First-principles data

## InGa$_3$Se$_3$S (Pm, monoclinic), atomically thin sheet, 1-layer-thick film
GW (G0W0 from PBEsol) results
theoretical minimum direct band gap: 3.410 eV

## MgCd5Se6 (R3)
r²SCAN0 results
theoretical widest DOS gap near the Fermi level E$_F$: 2.807 eV
theoretical occupied-unoccupied gap: 2.807 eV